triclinic Sn3HfGe2Si2O16 [No. 1] / MACE-MPA-0 (machine-learned potential) (remark: doubtful: the cell and its end members may not have kept one structure) / mixing energy relative to Sn2GeSiO8 and Hf2GeSiO8 in the C2 structure 3.931 meV atom⁻¹
triclinic SnHf3Ge2Si2O16 [No. 1] / PBEsol (remark: doubtful: the cell and its end members may not have kept one structure) / mixing energy relative to Sn2GeSiO8 and Hf2GeSiO8 in the C2 structure 11.41 meV atom⁻¹